[HSE06] Ca2BiSbO6 [#14]: calculated band-gap energy = 3.56 eV
[r2SCAN] PdCd [P63/mmc]: calculated band-gap energy = 0.00 eV
[r2SCAN] HgSiF6 [#148]: bulk modulus = 32 GPa
[r2SCAN] W2N [P63/mmc]: E_f = -0.25 eV atom⁻¹; vs experimental value: W2N (Fm-3m): formation enthalpy -17.2 kcal/mol (298 K)
[r2SCAN] RuGa2Al [#136]: bulk modulus = 123 GPa
[r2SCAN+rVV10] Tb2OBr3 [#12]: average volume per atom = 25.2 Å^3/atom
[r2SCAN+rVV10] In2GeO2N2 [Imma]: volumetric mass density = 7.03 g/cm^3, energy above the lowest-energy combination of other phases = 169 meV per atom, atomization energy per atom = 4.36 eV atom⁻¹
[r2SCAN] stannite-type Cu2MgSnS4: G = 26 GPa, Young's modulus = 71 GPa